## Zn<sub>3</sub>BeSe<sub>4</sub> (P-43m)
r2SCAN meta-GGA results
mean on site force constant (Zn): 105 N/m
mean on site force constant (Be): 99 N/m
mean on site force constant (Se): 147 N/m

## sodium hexafluoroplatinate (P321)
r2SCAN meta-GGA results
mean on site force constant (Na): 57 N/m
mean on site force constant (Pt): 875 N/m
mean on site force constant (F): 152 N/m

## Cr23C6-type Mo<sub>2</sub>Co<sub>21</sub>B<sub>6</sub>
r2SCAN meta-GGA results
mean on site force constant (Mo): 203 N/m
mean on site force constant (Co): 204 N/m
mean on site force constant (B): 184 N/m

## MgIrF<sub>6</sub> (P312)
r2SCAN meta-GGA results
mean on site force constant (Mg): 157 N/m
mean on site force constant (Ir): 806 N/m
mean on site force constant (F): 143 N/m